Q: What does AM05 give for PbZn2SeTe2 (Cm)?
A: The harmonic mean of the directional hole effective masses is 0.382 m_e.

Task: estimate the r²SCAN result for ZnRuCs2C6N6 (Fm-3m, No. 225).
Answer: harmonic mean of the directional hole effective masses 1.885 m_e

Task: estimate the r²SCAN result for ordered Mg0.5Hg0.5S (R-3m, No. 166).
Answer: harmonic mean of the directional hole effective masses 1.055 m_e

Q: What does PBEsol give for ScBa2O3F (P4/nmm, No. 129)?
A: The harmonic mean of the directional hole effective masses is 2.149 m_e, the VRH shear modulus G is 43.07 GPa, the E_VRH is 111.9 GPa, the elastic stiffness constant C11 is 163.5 GPa and the elastic stiffness constant C12 is 65.43 GPa.

Q: What does PBEsol give for ordered In0.5GaAl0.5O3 (R-3, No. 148)?
A: The harmonic mean of the directional hole effective masses is 1.883 m_e, the VRH shear modulus G is 92.21 GPa, the E_VRH is 235.7 GPa, the elastic stiffness constant C11 is 376.4 GPa and the elastic stiffness constant C12 is 149.8 GPa.

Task: estimate the HISS result for Ga3Cd3Sb3Se2S (Cm, No. 8).
Answer: harmonic mean of the directional hole effective masses 0.156 m_e and highest Γ-point phonon frequency of the simulation cell 308.9 cm⁻¹

Q: What does PBEsol+U give for BaAuSeF (P4/nmm)?
A: The harmonic mean of the directional hole effective masses is 0.434 m_e.

Task: estimate the TASK result for MgNaKSiS4 (I222, No. 23).
Answer: harmonic mean of the directional hole effective masses 1.326 m_e

Task: estimate the PBEsol result for Cu4Cd2SiGeS8 (Pm).
Answer: harmonic mean of the directional hole effective masses 0.437 m_e, VRH shear modulus G 30.05 GPa, E_VRH 80.30 GPa, highest Γ-point phonon frequency of the simulation cell 496.4 cm⁻¹, ΔE_mix vs. Pmn21 Cu2CdSiS4 and Pmn21 Cu2CdGeS4 0.831 meV/atom and ν_H 0.336

Q: What does PBEsol give for Cu2AuPS4 (I-42m, No. 121) (remark: doubtful)?
A: The harmonic mean of the directional hole effective masses is 0.404 m_e.

Q: What does TASK give for HfGa2ZnN4 (I-42m, No. 121) (remark: doubtful)?
A: The harmonic mean of the directional hole effective masses is 1.326 m_e.

Q: What does PBEsol give for SrTeF6 (C2/m, No. 12) (remark: doubtful)?
A: The harmonic mean of the directional hole effective masses is 1.152 m_e.